| compound | space group | system | method | remark | result |
|---|---|---|---|---|---|
| Rh4TiTa3 | No. 139 | - | HSE12s | - | calculated E_gap 0.00 eV |
| SrLi2I4 | No. 12 | on the lattice of Li2CaI4 | GGA-PBEsol | - | frequency of the lowest Γ-point optical mode (negative values denote imaginary frequencies) 20.66 cm-1 |
| TaCuO3 | No. 148 | - | GGA-PBEsol | without LO-TO splitting | highest Γ-point phonon frequency 690 cm-1 |
| AcCsTeSe | No. 160 | +1% uniaxial strain along [11-20], other dimensions held | GGA-PBEsol | - | frequency of the lowest Γ-point optical mode (negative values denote imaginary frequencies) 45.64 cm-1; average high-frequency dielectric constant 5.508; long-wavelength refractive index n∞ averaged over polarisation directions 2.347 |
| Ag2ZnSiS4 | I-42m | - | WC | - | cell volume per atom 20.2 Å^3/atom |
| Zn2Pt3Mo | No. 123 | - | r²SCAN | without LO-TO splitting | highest Γ-point phonon frequency 227 cm-1 |
| Tl2LaAcSeS3 | No. 6 | - | MACE-MPA-0 (machine-learned potential) | - | S-wave velocity of the polycrystalline material 1.667 km s⁻¹; elastic-constant Debye temperature TD 174.4 K |
| H6O2ICl | No. 160 | - | LDA | doubtful: it relaxed to a cell whose proportions differ from the given one's by over 8% | harmonic average of the effective mass of holes over crystal directions 1.643 m0; GH 8.50 GPa; Young's modulus (Voigt–Reuss–Hill average) 21.85 GPa; C11 43.99 GPa; C12 19.60 GPa; C13 12.18 GPa |